Computed values

Q: What does DFT-r2SCAN give for AgSn₂Sb in R3̄m (P2/m atomic arrangement with 50% mixed pairs)?
A: The lattice constant a is 4.200 Å, the lattice constant c is 20.73 Å, the density is 7.406 g/cm³ and the mean distance to the nearest neighbour is 2.931 Å.